## GaAl2C (R-3m)
r²SCAN results
formation energy: -0.05 eV/atom

## pyrochlore samarium zirconate
r²SCAN results
formation energy: -3.77 eV/atom
lab value: formation enthalpy = -973 kcal/mol (298 K)

## Sm3InS (Pnma)
r2SCAN+rVV10 results
formation energy: -1.22 eV/atom

## NaLiSrMgF6 (P21)
r²SCAN results
formation energy: -3.62 eV/atom

## ZnBe2S3 (Fdd2)
r²SCAN results
formation energy: -1.13 eV/atom

## SrC3H (P-3m1)
r²SCAN results
formation energy: -0.27 eV/atom

## SOF2 (Cm)
HSE06+D3 results
formation energy: -1.58 eV/atom

## m-Co4Al13 (C2/m)
r²SCAN results
formation energy: -0.34 eV/atom

## Bi4In8Ga4O21 (Cm)
PBEsol results
formation energy: -1.53 eV/atom

## YAlH6 (R-3m)
r2SCAN+rVV10 results
formation energy: -0.38 eV/atom

## LiBeN (R3m)
vdW-DF3-opt2 results
formation energy: -0.99 eV/atom

## CdIn7Ga2ON9 (P1)
r²SCAN results
formation energy: -0.29 eV/atom